Mg2CdS3 in No. 36
functional: r2SCAN meta-GGA
shear modulus μ: 19 GPa
E-modulus: 53 GPa

TaMoN in No. 129
functional: r2SCAN+rVV10
total magnetic moment per atom: 0.0 μ_B/atom